First-principles data

According to HSE06 on r2SCAN geometries, an O atom (bonded to 1 In and 2 Ga at 1.81 to 2.13 Å) in amorphous InGaZnO4 (cooled at 270 K/ps) (defect-free, quenched sample 4) (remark: such values missed their lab check; a learned potential made the glass) has a quadrupole coupling C_Q of ¹⁷O of 4.57 MHz.